Calculated properties

[DFT (r2SCAN)] an extra Ti atom in amorphous LaAlO3, charge +4, mean over cells (remark: a learned potential made the glass): Bader charge on the titanium (Ti) atom before migration = 2.29 e, net magnetic moment (spin) before the hop = 0.0 Bohr magnetons, nearest-neighbor distance of Ti in the initial state of migration = 1.81 Å, distortion energy of the amorphous matrix in the initial state of migration = 9.92 eV
[r2SCAN on r2SCAN+rVV10 geometries] clean (0001) surface of titanium, surface Ti atom (bonded to 9 Ti, and to Cl and Hf of the adsorbate; 0.1 Å above the adsorbate-free surface's top heavy atom; one of 4 alike) beside reacted HfCl4 (split into Cl2Hf (on Ti) and 2 × Cl (on Ti)), θ = 0.84 nm⁻² (remark: other products may be lower): Bader atomic charge q(Ti) in the electronic ground state = 0.44 e, Ti Bader charge (core-hole state, incl. hole charge) = -0.27 e
[DFT (r2SCAN)] wurtzite AlN [P63mc], Mg on Al's site next to Ti on Al's site, charge 0, atom: Ti with 4 N at 1.87 to 1.94 Å, part of the defect: ground-state q_Bader(Ti) = 1.99 e
[r2SCAN on r2SCAN+rVV10 geometries] bare C54-TiSi2(001), surface Ti atom (bonded to 8 Si, and to Cl and Sn of the adsorbate; level with the adsorbate-free surface's top heavy atom; one of 2 alike) beside reacted SnCl4 (split into Cl2Sn (on Si and Ti) and 2 × Cl (on Ti)), coverage 0.64 per nm² (remark: the thin slab distorts; the surface is metastable, as it has a lower form; other products may be lower): Bader atomic charge q(Ti) in the electronic ground state = 1.36 e, Ti Bader charge (core-hole state, incl. hole charge) = 0.95 e
[r2SCAN on r2SCAN+rVV10 geometries] Si0.5Ge0.5(100)-(2×1) with the dangling bond of every dimer atom saturated by one H, Ti atom (in C6H18N3Ti; bonded to 3 N, and to Si of the surface) of the adsorbed product of the step Si-H* + Ti(NMe2)4 → Si-Ti(NMe2)3* + HNMe2, θ = 0.82 nm⁻² (remark: one random arrangement of the alloy; the product may have lower forms): Bader atomic charge q(Ti) in the electronic ground state = 1.88 e, Ti Bader charge (core-hole state, incl. hole charge) = 1.53 e, screening electrons gained by the adsorbate with the core hole (Bader count, which overstates charge transfer) = 0.49
[r2SCAN on r2SCAN+rVV10 geometries] clean rutile-TiO2(110) slab, surface Ti atom (bonded to 5 O, and to O of the adsorbate; 1.3 Å below the adsorbate-free surface's top heavy atom; one of 2 alike) beside reacted acetic acid (split into C2H3O2 (on Ti) and H (on O)), θ = 0.87 nm⁻² (remark: other products may be lower; less sure, as electrons probably drifted into a level that the hole pulls down): Ti Bader charge (core-hole state, incl. hole charge) = 2.12 e
[DFT (r2SCAN)] Ti_i in amorphous Si4O5N2, charge q = 0, average of all cells (remark: a learned potential made the glass): Bader charge on the titanium (Ti) atom before migration = 1.71 e, net magnetic moment (spin) before the hop = 1 Bohr magnetons, nearest-neighbor distance of Ti in the initial state of migration = 1.92 Å, distortion energy of the amorphous matrix in the initial state of migration = 7.33 eV
[DFT (r2SCAN)] Ti_i in amorphous Ta40W35Si25, relaxed from the largest voids, site-averaged (remark: a learned potential made the glass): net atomic charge of Ti at its resting site from Bader analysis = 0.97 e, QTAIM atomic volume of Ti at the equilibrium position = 10.2 Å3, magnetic moment of Ti at its equilibrium site = 0 Bohr magnetons, nearest-neighbor distance of Ti in the relaxed structure = 2.44 Å
[DFT (r2SCAN)] an extra Ti atom in amorphous W64B20N16, relaxed from the largest voids, mean over sites (remark: a learned potential made the glass): net atomic charge of Ti at its resting site from Bader analysis = 1.45 e, QTAIM atomic volume of Ti at the equilibrium position = 8.3 Å3, magnetic moment of Ti at its equilibrium site = 0 Bohr magnetons, nearest-neighbor distance of Ti in the relaxed structure = 2.04 Å
[DFT (r2SCAN)] an extra Ti atom in amorphous Si2N2O, charge +3, mean over cells' lowest sites (remark: a learned potential made the glass; the guest binds to a flaw of the glass in some cells): q_Bader(Ti) = 1.95 e, net spin magnetization = 1 Bohr magnetons
[DFT (r2SCAN)] orthorhombic Hf0.5Zr0.5O2 between TiN(111) electrodes with 5.6 more O per nm², Ti atom (bonded to 3 N at 2.00 to 2.09 Å, 1 F at 2.12 Å and 1 O at 2.19 Å; bonded to the added F; in the electrode's outer plane that the polarization points away from) at interstitial F (2.1 Å into the orthorhombic Hf0.5Zr0.5O2 from the electrode's outer plane that the polarization points away from) in a stack (remark: one small model of the interface; the oxide has a head-to-head domain wall): net atomic charge of Ti from Bader analysis of the ground state = 1.76 e
[DFT (r2SCAN)] amorphous Al2O3 layer between (001)-oriented TiN electrodes with an additional 5.2 oxygen atoms per square nanometre, added Ti atom (bonded to 5 O at 1.85 to 2.01 Å and 1 N at 2.27 Å; 2.2 Å into the amorphous Al2O3 from the electrode's outer plane) at Ti on Al's site (2.2 Å into the amorphous Al2O3 from the electrode's outer plane) in a stack (remark: one small model of the interface; the stack has a lower, rebuilt form): net atomic charge of Ti from Bader analysis of the ground state = 2.29 e, number of extra electrons on the core-ionised atom in bands within approximately 1 eV of the Fermi level = 1.11
[DFT (r2SCAN)] MIM capacitor with TiN(001) electrodes, amorphous HfO2 and amorphous SiO2 dielectrics and 1.7 added O per nm², Ti atom (bonded to 6 N at 2.05 to 2.13 Å; 3.1 Å from the defect's centre; 2.1 Å into the electrode from the electrode's outer plane against the amorphous HfO2) at interstitial H (1.0 Å outside the electrode's outer plane against the amorphous HfO2) in a stack (remark: one small model of the interface; the stack has a lower, rebuilt form): net atomic charge of Ti from Bader analysis of the ground state = 1.85 e
[DFT (r2SCAN)] ZrSi2 [Cmcm], Ti migration by the vacancy mechanism, on Zr's site, paired with a vacancy of Zr, axes c < a < b: titanium Bader net charge in the minimum-energy state = 1.30 e, local magnetic moment on Ti in the most stable configuration = 0 Bohr magnetons, defect-induced volume change upon relaxation, lowest-energy state = -15.7 Å3, d_min(Ti-Si) in the lowest-energy configuration = 2.59 Å
[DFT (r2SCAN)] Ru2Al3 [I4/mmm], Ti migration by the vacancy mechanism, on Al's site, paired with a vacancy of Al: q_Bader(Ti) at the transition state = 1.34 e, Ti magnetic moment at the saddle point = 0 Bohr magnetons, V_rel (saddle point) = -3.3 Å3, closest Ti-Ru contact in the saddle-point configuration = 2.49 Å, closest Ti-Al contact in the saddle-point configuration = 2.66 Å
[r2SCAN on r2SCAN+rVV10 geometries] clean (111) surface of copper, Ti atom (bonded to 4 O, and to Cu of the surface) of intact adsorbed Ti(OMe)4, θ = 1.14 nm⁻²: Bader atomic charge q(Ti) in the electronic ground state = 2.19 e, Ti Bader charge (core-hole state, incl. hole charge) = 1.84 e, screening electrons gained by the adsorbate with the core hole (Bader count, which overstates charge transfer) = 1.06
[r2SCAN on r2SCAN+rVV10 geometries] bare Ge(100) p(2×2) surface with tilted dimers, Ti atom (in Cl3Ti; bonded to 3 Cl, and to 2 Ge of the surface) of the adsorbed product of the step TiCl4 → TiCl3* + Cl*, θ = 0.78 nm⁻² (remark: the product may have lower forms; less sure, as electrons probably drifted into a level that the hole pulls down): Ti Bader charge (core-hole state, incl. hole charge) = 1.39 e, screening electrons gained by the adsorbate with the core hole (Bader count, which overstates charge transfer) = 0.94
[r2SCAN on r2SCAN+rVV10 geometries] hydroxylated bixbyite Y2O3(111), with 3.1 bridging OH per nm², Ti atom (in C6H18N3Ti; bonded to 3 N, and to O of the surface) of the adsorbed product of the step O-H* + Ti(NMe2)4 → O-Ti(NMe2)3* + HNMe2, coverage 0.52 per nm² (remark: the product may have lower forms; less sure, as electrons probably drifted into a level that the hole pulls down): Ti Bader charge (core-hole state, incl. hole charge) = 1.80 e, screening electrons gained by the adsorbate with the core hole (Bader count, which overstates charge transfer) = 0.43
[r2SCAN on r2SCAN+rVV10 geometries] am-HfO2 with a surface OH concentration of 6.7 per nm², Ti atom (bonded to 4 O, and to 2 O of the surface) of intact adsorbed Ti(OMe)4, θ = 0.84 nm⁻² (remark: one small patch, and a learned potential made the glass; a bond of the surface opens; less sure, as electrons probably drifted into a level that the hole pulls down): Ti Bader charge (core-hole state, incl. hole charge) = 2.07 e, screening electrons gained by the adsorbate with the core hole (Bader count, which overstates charge transfer) = 0.47
[r2SCAN on r2SCAN+rVV10 geometries] α-cristobalite SiO2(101) with 2.4 OSiMe3 and 2.4 OH per nm², Ti atom (bonded to 4 F, and to O of the surface) of intact adsorbed TiF4, coverage 0.61 per nm² (remark: one of several forms of this termination; less sure, as electrons probably drifted into a level that the hole pulls down): Ti Bader charge (core-hole state, incl. hole charge) = 2.20 e, screening electrons gained by the adsorbate with the core hole (Bader count, which overstates charge transfer) = 0.63
[DFT (r2SCAN)] Ti_i in amorphous ZrB2, relaxed from the largest voids, site-averaged (remark: a learned potential made the glass): Bader charge of Ti at the saddle point of the lowest-barrier hop = 1.04 e, Bader volume of Ti at the saddle point of the lowest-barrier hop = 10.9 Å3, magnetic moment of Ti at the easiest hop's saddle = 0.1 Bohr magnetons, shortest interatomic distance to Ti at the saddle point of the minimum-barrier jump = 2.14 Å
[DFT (r2SCAN)] additional Ti atom in porous low-k organosilicate (SiCOH) containing two CH3 groups for every three Si, q = +1, average of the lowest-energy sites of the cells (remark: the glass is a bond-switching model): q_Bader(Ti) = 1.78 e, net spin magnetization = 1 Bohr magnetons
[DFT (r2SCAN)] TaN [#189], Ti_{Ta} center, most stable of the symmetry-inequivalent sites: Ti Bader charge = 1.74 e, Ti magnetic moment = 0 Bohr magnetons, defect relaxation volume = -2.3 Å3, minimum Ti-N distance = 2.16 Å